Computed values

Within PET-MAD-S 1.6 (machine-learned potential), rhombohedral Al4C3 ((0001)-plane biaxial strain: -0.5%) is found to have an energy relative to the unstrained cell of 0.768 meV/atom and a mean in-plane stress, positive in tension of -2.099 GPa.

Al2GaP2As (P3m1) was studied in PBEsol+D3(BJ), where its theoretical band gap equals 1.24 eV.

Within PBEsol, AlTi2N MAX phase ((0001)-plane biaxial strain: +0.5%) is found to have a volume of 13.0 Å³ per atom.

Within GW (G0W0 from PBE), rock-salt BaSe (Fm-3m) (at 2 GPa) is found to have a theoretical smallest direct gap of 3.180 eV. Measurements on BaSe (NaCl structure, Fm-3m) at ambient pressure find a smallest direct gap of 3.66 eV (2 K, at X).

Within PET-OMAD-S (machine-learned potential), CuAu-ordered Ga0.5Al0.5N is found to have an elastic constant C44 of 150.4 GPa, a Poisson's ratio (Hill average) of 0.262, a Vickers hardness (empirical estimate) of 16.10 GPa, a longitudinal speed of sound in a polycrystal of 8.352 km/s, a transverse speed of sound in a polycrystal of 4.745 km/s and an elastic Debye temperature of 707.7 K.

Within PBEsol, Rh2LaGe2 (I4/mmm) is found to have a density of states within about 0.2 eV of the Fermi level of 0.539 states/eV per atom.

Within AM05, fcc Ag (at a pressure of 3 GPa) (remark: doubtful) is found to have a density of states within about 0.2 eV of the Fermi level of 0.259 states/eV per atom.

InTi2 (I4/mmm) (keeping the Ti2Cd lattice) was studied in PBE+SOC, where its density of states within about 0.2 eV of the Fermi level equals 1.114 states/eV per atom and its mean Fermi velocity equals 2.840 10⁵ m/s.

NiCu3 (P-6m2) was studied in PET-OMAD-S (machine-learned potential), where its shear modulus (Hill average) equals 61.66 GPa, its Young's modulus (Hill average) equals 164.8 GPa, its elastic constant C11 equals 261.9 GPa, its elastic constant C12 equals 143.5 GPa, its elastic constant C13 equals 98.97 GPa and its elastic constant C33 equals 302.2 GPa.

Within PBEsol, B3PAsSb (Imm2) is found to have an energy of formation of 0.06 eV per atom.

NiSc (Pm-3m) (at a pressure of 4 GPa) was studied in PBEsol, where its elastic constant C44 equals 57.17 GPa, its Poisson's ratio (Hill average) equals 0.324, its longitudinal speed of sound in a polycrystal equals 5.963 km/s, its transverse speed of sound in a polycrystal equals 3.046 km/s and its elastic Debye temperature equals 414.0 K.

AgBaAs (P-6m2) was studied in PBEsol (remark: without LO-TO splitting), where its top optical phonon equals 173 cm⁻¹.